First-principles data

- ordered Cu2GeSTe1.5Se0.5 (space group P1): LDA (remark: doubtful: it includes the strain energy of another functional's geometry) alloy formation enthalpy from the Imm2 parent compounds Cu2GeSSe2 and Cu2GeSTe2 6.806 meV atom⁻¹
- Cu2GeSTeSe (space group P1): PET-OMat-S (machine-learned potential) alloy formation enthalpy from the Imm2 parent compounds Cu2GeSSe2 and Cu2GeSTe2 7.857 meV atom⁻¹